Within HSE06 on r2SCAN geometries, an In atom (neighbours O at 2.09, 2.14, 2.17, 2.32 and 2.41 Å; H at 1.90 Å; nearest metal Zn at 3.05 Å; 1.9 Å from the defect) at interstitial H (charge -1; as H on metal; nearest metals In at 1.9 Å, Zn at 2.1 Å, Ga at 2.1 Å, Zn at 2.3 Å and In at 3.1 Å) in InGaZnO4 with an amorphous structure (remark: such values missed their lab check, which had only other elements; a learned potential made the glass; usually not the lowest form at this charge) is found to have a C_Q (e²qQ/h) of ¹¹⁵In of 317 MHz and an EFG asymmetry parameter η of 0.28.